LC-ωPBE-D3(BJ)/SMD//B3LYP-D4 gives Ge-Ge bond cleavage in Ge(GeH3)2(OH)-GeH3 (a cluster model of germanium) by OH⁻ in aqueous solution (1 M etchant, 3 more waters treated explicitly, associative channel) (remark: this method missed its lab check; ωB97M-V's barriers for Ge and SiGe are far above those from measured etch rates) a Gibbs energy of activation at 25 °C taken as the largest increase from the reactants or any preceding minimum of 94.0 kJ/mol and a decadic logarithm of the Eyring–Polanyi rate per bond in s⁻¹ at 25 °C with etchant at 1 mol dm⁻³ of -3.7.
LAK on r2SCAN geometries gives heavily doped InAs (F-43m) with 3.12% substitution of As by Ge ([Ge] = 5.6×10²⁰ cm⁻³) (regular array of uncharged dopant atoms, r2SCAN+rVV10-optimized cell of the undoped host, spin-orbit effects omitted) (remark: not checked against measurements) an energy shift upon doping of the lowest component of the split valence band maximum of -0.564 eV, a SW of the lowest VBM sublevel of 7 %, a doping shift ΔE_v of the second-lowest-energy component of the split VB edge of 0.122 eV and a spectral weight of the second-lowest sublevel of the split valence band edge of 92 %.